{"formula": "NaVMoO6", "sg": "Cm", "xc": "DFT (r2SCAN)", "volumetric mass density [g/cm^3]": 3.81, "energy of cohesion [eV per atom]": 5.47}